Calculated properties

We ran r²SCAN+U, with HSE06's ε∞ on Al₂VO₅ (space group No. 63) and found that its total (electronic + ionic) dielectric constant is 17.3.

We ran an independent-particle absorption spectrum (r²SCAN, shifted to HSE06's gap) on CuGaSiSe₄ (space group No. 82) and found that its independent-particle birefringence Δn in the long-wavelength limit is 0.023, its polarization anisotropy of the absorption onset is 0.16 eV, its index of refraction n(λ → ∞) at the independent-particle level is 2.64, its electronic contribution to the relative permittivity at the independent-particle level is 6.98 and its calculated energy of the absorption threshold above the fundamental gap is 0.03 eV.

When Fe₇Ni (space group No. 229) is calculated with r2SCAN, the ratio of the second-largest to the largest principal plasma energy is 1, the fraction of incident solar radiation absorbed by a flat surface is 37 %, the light transmittance τv of a layer of thickness 10 nm under daylight illumination is 24 %, the plasmonic FOM (−Re ε/Im ε) at 633 nm is 0.19, the reflectance at 633 nm is 57 % and the polarization-dependent reflectance difference (633 nm) is 0 points.

When Li₂SnS₃ (space group No. 15) is calculated with AMSET without the carriers' screening of phonons (r²SCAN's bands fitted to HSE06's, with spin-orbit coupling), the ratio of POP to total scattering rate for holes in the pristine crystal at T = 600 K is 96 %, the ratio of the maximum p-type power factor along the best axis to the worst-axis power factor at the same carrier concentration (AMSET, 600 K) is 1.2, the AMSET best-axis power factor S²σ at optimal hole doping at 600 K is 9.8 μW/(cm K²), the p-type conductivity at p = 10¹⁹ cm⁻³ and 600 K (AMSET) is 5 S/cm and the hole drift mobility μ computed using AMSET at a carrier density of 10¹⁹ cm⁻³ and 600 K is 3 cm² V⁻¹ s⁻¹.